Simulation summary

r²SCAN gives CaPbSn2Te4 in P2/m a computed E_gap of 0.8 eV.